Simulation summary

A Fe-for-Zn substitution (Fe_Zn) in rhombohedral ordered Cd0.8Zn0.2Se [R3m] (under the most favorable growth conditions for the defect) was studied in r2SCAN+rVV10 with HSE06 band edges, where its formation energy with Fermi level in mid gap equals 0.28 eV.